With DFT (r2SCAN), we obtain for Ti3Pd2Al3 (Immm, no. 71) a titanium 3d density of states at the Fermi energy per eV per titanium atom of 0.90, a palladium 4d density of states at the Fermi energy per eV per palladium atom of 0.30 and an aluminum 3p density of states at the Fermi energy per eV per aluminum atom of 0.19.
With DFT (r2SCAN), we obtain for Ca5Ag3 (I4/mcm, no. 140) a d_NN(Ag–Ag) of 2.81 Å and a minimum calcium–silver bond distance d_min of 3.14 Å.
Calculations on SrGeRuO5 (C2/c, no. 15) with DFT (r2SCAN) yield a Ge quadrupolar coupling magnitude of 7.40 MHz, a highest pure quadrupole resonance frequency of germanium of 1.23 MHz, an electric field gradient V_zz at Ru of 5.27 ×10²¹ V/m², a (V_xx − V_yy)/V_zz at the Ru site of 0.31, a Ru quadrupolar coupling magnitude of 58.6 MHz and a highest pure quadrupole resonance frequency of ruthenium of 17.3 MHz.
Calculations on Tl2HgPtBr6 (Fm-3m, no. 225) with r2SCAN+rVV10 yield a minimum platinum–bromine bond distance d_min of 2.52 Å, a minimum mercury–bromine bond distance d_min of 2.84 Å and a minimum thallium–bromine bond distance d_min of 3.79 Å.
Calculations on LuBiO3 (R-3, no. 148) with DFT (r2SCAN) yield an energy separation ΔE to the next valence band of 0.05 eV.
With r2SCAN+rVV10, we obtain for Fr2MoO2S2 (C2/c, no. 15) an energy above the convex hull of 0.0 meV/atom, a crystal density of 5.23 g/cm^3 and a spin-orbit-corrected formation energy per atom of -1.720 eV/atom.
With r2SCAN shifted to the HSE06 gap, we obtain for SrCa2CuF8 (P-1, no. 2) a long-wavelength limit of the optical refractive index n_∞ of 1.45, an ion-clamped dielectric constant of 2.10, a n at 589 nm of 1.46, a long-wavelength birefringence of 0.037, a Δn(589 nm) of 0.039 and an Abbe value of 100.
Calculations on SrZnNi(PO4)2 (P-1, no. 2) with r2SCAN+U yield an electron occupation of the 2p subshell per oxygen atom of 5.1 and a VBM-referenced center of mass of the occupied O 2p partial DOS of -2.99 eV.
With DFT (r2SCAN), we obtain for W4Ir5Zn (P4/mmm, no. 123) an average volume per atom of 14.7 Å^3/atom.
With DFT (r2SCAN), we obtain for YMg2Au4Zn (R-3m, no. 166) a bulk modulus B_0 of 92 GPa.
Calculations on BaRh2P4 (I4/mmm) with DFT (r2SCAN) yield a C11 of 202 GPa, a C12 of 74.6 GPa, a C13 of 77.3 GPa, a C33 of 213 GPa, a C44 of 62.9 GPa and a C66 of 38.5 GPa.
Calculations on BaCoAl6 (P4/mmm, no. 123) with DFT (r2SCAN) yield a Drude plasma frequency of 4.44 eV, a root-mean-square Fermi velocity of 5.80 ×10⁵ m/s, a figure of merit ρ_0λ of 15.0 ×10⁻¹⁶ Ω m², a lowest free-carrier plasma energy of 3.18 eV, a highest plasma frequency ω_p in any direction of 4.95 eV and a ρλ along the most favorable axis of 12.2 ×10⁻¹⁶ Ω m².
Calculations on LaMg2SnGe (I4mm, no. 107) with DFT (r2SCAN) yield a reflectance at 450 nm of 49 %, a reflectance at 550 nm of 52 %, a reflectance at 633 nm of 55 % and a reflectance at 650 nm of 55 %.
Calculations on Ti2MoZn (Fm-3m, no. 225) with DFT (r2SCAN) yield an average volume per atom of 15.5 Å^3/atom.
Calculations on InCr3Te3 (P6_3/m, no. 176) with r2SCAN shifted to the HSE06 gap yield a refractive index at 589 nm (E ⊥ c) of 3.47 and a refractive index for 589 nm light polarised parallel to the c-axis of 3.49.
With DFT (r2SCAN), we obtain for HfNF (P2_1/c, no. 14) a bulk modulus B_0 of 157 GPa.